Simulation summary

strontium trisulfide(100) (Aea2, orthorhombic), 13.5 Å slab; rSCAN; conduction band minimum below the vacuum level 3.27 eV